Calculated properties

Formula	Space group	System	Functional	Remark	Result
rhombohedral BaTiO3	R3m	Si substituting for O, 1 in 21	HSE06	-	length of lattice vector a 5.818 Å; lattice parameter c 7.145 Å; average distance from the impurity site to the 2 nearest atoms 2.428 Å; relative variation of the volume per atom 6.729 %
LaRu2SiAs	I4mm	neutral As vacancy, 25-atom cell	r²SCAN+SOC	-	electronic DOS in a window of about ±0.4 eV centered on the Fermi energy 0.562 states/eV per atom
AuAgCuIn	P3m1, #156	neutral silver vacancy (V_{Ag}), calculated in a cell of 36 atoms	BEEF-vdW	-	electronic DOS in a window of about ±0.4 eV centered on the Fermi energy 0.293 states/eV per atom
CaO4Cl2	-	neutral Ca vacancy in a sheet, 28-atom cell, from the pure elements	TM	doubtful: it includes the strain energy of another functional's geometry	formation enthalpy 8.64 eV
Cu3Mo2O9	P-1, #2	chromium replacing molybdenum (Cr_{Mo}) (site 2 of 2), 1 of 4 replaced	r²SCAN+rVV10	-	total magnetic moment per cell 6 μ_B; maximum spin magnetic moment on a single atom 0.701 μ_B
Cs2TaBr4I2	I4/mmm	-	LDA	-	E_form -1.55 eV/atom
Hf2ZrTiSe8	P3m1, #156	neutral selenium vacancy (V_{Se}) (site 6 of 8), calculated in a cell of 36 atoms	rVV10	-	electronic DOS in a window of about ±0.4 eV centered on the Fermi energy 0.417 states/eV per atom
Ti5Ge3	P63/mcm, #193	gold replacing titanium (Au_{Ti}) (15-fold site), 1 of 20 replaced	r²SCAN+D3(BJ)	-	electronic DOS in a window of about ±0.4 eV centered on the Fermi energy 0.649 states/eV per atom
Hf2Rh6C	Fm-3m, #225	(111) facet, 13.7 Å slab	PBEsol	-	surface energy 2.57 J m⁻²
BSe (boron monoselenide)	R-3m, #166	isolated sheet, 2 ML	HSE06+D3(BJ)	-	fraction of incident light absorbed by the unsupported film at 589 nm 0.000 %; fraction of incident light absorbed by the unsupported film at 193 nm 42.32 %
Al3Ga2NP4	P1, #1	-	r²SCAN+D4	doubtful: it includes the strain energy of another functional's geometry	mixing enthalpy with respect to I-4 Al5NP4 and I-4 Ga5NP4 -22.49 meV/atom
CsHIF7	P-1, #2	potassium replacing cesium (K_{Cs}), 1 of 4 replaced	HSE06	-	substitution energy E_sub 0.23 eV
RbTlAu2I4	I222	(001) surface, 13.0 Å film	optB88-vdW	doubtful: it includes the strain energy of another functional's geometry	surface energy 0.23 J m⁻²
PuO2 (plutonium(IV) oxide)	Fm-3m, #225	neutral oxygen self-interstitial (O_{i}), 24-atom simulation cell, Pu-rich chemical potentials	TM	doubtful: it includes the strain energy of another functional's geometry	formation enthalpy 5.17 eV
AgBO2 (silver metaborate)	C2/m, #12	silicon replacing boron (Si_{B}), 1 of 8 replaced	r2SCAN	-	length of lattice vector a 10.09 Å; lattice constant b 4.109 Å; lattice parameter c 5.248 Å; average distance from the impurity site to the 4 nearest atoms 1.630 Å; relative variation of the volume per atom 5.122 %
Ba3Zn4Ge2	C2/m, #12	(110) facet, 12.4 Å slab	HSE06	-	electronic DOS in a window of about ±0.2 eV centered on the Fermi energy 0.451 states/eV per atom
In2Ga4As5Sb	Pm, #6	tin replacing gallium (Sn_{Ga}) (site 1 of 4), 1 of 8 replaced	r2SCAN	doubtful	substitution energy E_sub 1.02 eV
Mo2RuTe4	P-1, #2	(001) facet, 14.1 Å slab	HSE06	-	ionization energy 5.09 eV
Cu5Al2	R-3m, #166	-	EAM (force field)	-	average volume per atom 12.6 Å3/atom
Mn3Fe2Co	Cmm2, #35	(010) facet, 3.9 Å slab	HSE06	doubtful: it includes the strain energy of another functional's geometry	surface energy 1.91 J m⁻²
Hf2Ga2Al	Fdd2, #43	(100) facet, 7.0 Å slab	HSE03	-	electronic DOS in a window of about ±0.2 eV centered on the Fermi energy 0.524 states/eV per atom
Be4Si3GeP2Sb2As4	P1, #1	-	HSE06	doubtful: it includes the strain energy of another functional's geometry	mixing enthalpy with respect to P1 Be2Ge2PSbAs2 and P1 Be2Si2PSbAs2 -1.813 meV/atom
RbSrSb	P4/nmm	(100) surface, 8.4 Å film	rSCAN	doubtful: it includes the strain energy of another functional's geometry	surface energy 0.41 J m⁻²
Ag5Cu6Al	Cm	neutral H interstitial, 36-atom cell	HSE06	-	electronic DOS in a window of about ±0.4 eV centered on the Fermi energy 0.209 states/eV per atom
BaNaSF	P4/nmm, #129	-	HSE06	-	average volume per atom 22.6 Å3/atom
Ca4Al2N	I41/amd	(110) surface, 5.1 Å film	LDA	doubtful	E_vac − EF 2.29 eV
TaCoRu	Imma, #74	-	PBEsol	-	average volume per atom 13.7 Å3/atom
Sr2RhCoSi2	P-4m2, #115	lead replacing silicon (Pb_{Si}), with 25% lead	LDA	-	electronic DOS in a window of about ±0.4 eV centered on the Fermi energy 0.641 states/eV per atom
Li2O	Fm-3m	Ni substituting for Li, 1 in 32	PBEsol	-	total magnetic moment per cell 1 μ_B; maximum spin magnetic moment on a single atom 0.855 μ_B
AgCu9	P4/m, #83	(110) facet, 12.2 Å slab	SevenNet-l3i5 (machine-learned potential)	-	surface energy 1.61 J m⁻²
Rb2PdN2O4Cl2	Cmce	(100) surface, 7.6 Å film	r²SCAN+SOC	doubtful: it includes the strain energy of another functional's geometry	surface energy 0.14 J m⁻²
ScPdGa	Pnma, #62	(001) facet, 15.0 Å slab	SOGGA	-	electronic DOS in a window of about ±0.2 eV centered on the Fermi energy 0.746 states/eV per atom